Simulation summary

DFT-PBEsol predicts that Ba2NiGe (R3m) has a formation energy of -0.4 eV/atom.
DFT-PBEsol predicts that ordered Ga0.6In0.4P0.8Sb0.2 (Imm2) has a formation energy of -0.2 eV/atom.
DFT-HSE06 predicts that ordered Cs0.5Rb1.5Se (P-4m2) has a formation energy of -1.2 eV/atom.
MACE-MPA-0 (machine-learned potential) predicts that CoSi (Immm) has a formation energy of -0.4 eV/atom. In experiments on CoSi (P213), the formation enthalpy is -100 kJ/mol (298 K).
MS0 gives ordered SrSi0.5Ge0.5O3 (Fm-3m) a formation energy of -2.6 eV/atom.
DFT-r2SCAN predicts that In2PSb (P3m1) has a formation energy of -0.2 eV/atom.
PET-OMAD-S (machine-learned potential) gives ordered Cd0.5Hg0.5S0.25Se0.75 (P3m1) a formation energy of -0.4 eV/atom.
DFT (LDA) predicts that Y2Ir2Li (Immm) (remark: doubtful: it includes the strain energy of another functional's geometry) has a formation energy of -0.6 eV/atom.
DFT-HSE06 predicts that MoAuZn (P4mm) has a formation energy of 0.2 eV/atom.
AM05 gives YSc4GaN6 (Pmmm) (remark: doubtful: it includes the strain energy of another functional's geometry) a formation energy of -1.5 eV/atom.
DFT-PBEsol predicts that CdCuO2 (I-42d) has a formation energy of -0.7 eV/atom.
DFT-r2SCAN predicts that ordered SnS0.2Se0.6Te0.2 (R3m) has a formation energy of -0.4 eV/atom.
PBEsol+D3 predicts that RbAgH2Cl4 (I222) has a formation energy of -1.0 eV/atom.
AM05 predicts that Cs2SnCl5I (I4mm) has a formation energy of -1.6 eV/atom.
DFT-r2SCAN predicts that V3Se2 (I4/mmm) (remark: doubtful: it includes the strain energy of another functional's geometry) has a formation energy of -0.6 eV/atom.
vdW-DF-cx gives In2AlAs2Sb (Cm) (remark: doubtful: it includes the strain energy of another functional's geometry) a formation energy of -0.2 eV/atom.
r2SCAN+SOC predicts that Sc2Rh4CuPtB2 (I4/mmm) has a formation energy of -0.7 eV/atom.
DFT-r2SCAN predicts that ordered In0.75Al0.25As0.5Sb0.5 (Pmm2) has a formation energy of -0.3 eV/atom.
DFT-PBEsol gives SrMgAu2Si2 (P-3m1) a formation energy of -0.5 eV/atom.
DFT-r2SCAN predicts that B3AlP2As2 (R3m) has a formation energy of -0.1 eV/atom.
SOGGA predicts that HfPtNiGa (F-43m) has a formation energy of -0.7 eV/atom.
MACE-MPA-0 (machine-learned potential) gives MgSc2O (R-3m) a formation energy of -1.5 eV/atom.
DFT-HSE06 predicts that Y2ZrIn2 (Immm) (remark: doubtful: it includes the strain energy of another functional's geometry) has a formation energy of -0.4 eV/atom.
DFT-r2SCAN gives TiNbGa2 (P4/mmm) a formation energy of -0.4 eV/atom.